Simulation summary

Task: estimate the r²SCAN+rVV10 result for the short-circuited NiSi₂(111)/wz-Al₀.₆₇Sc₀.₃₃N(0001)/NiSi₂(111) heterostructure with each electrode terminated by its Si plane (8 cation planes thick, ordered alloy with zigzag chains of the rarer cation, fluorite-type NiSi2 strained to fit the film, abrupt single-domain model, polarized from bottom to top, with one N vacancy in the outermost layer at the bottom interface, one per 83 Å², neutral cell) (remark: not checked against measurements).
Answer: distance from the vacancy to the nearest Si atom after relaxation 2.32 Å, distance from the vacancy to the nearest Sc atom after relaxation 1.91 Å, distance from the vacancy to the nearest Ni atom after relaxation 2.95 Å, distance from the vacancy to the nearest N atom after relaxation 2.77 Å and distance from the vacancy to the nearest Al atom after relaxation 1.64 Å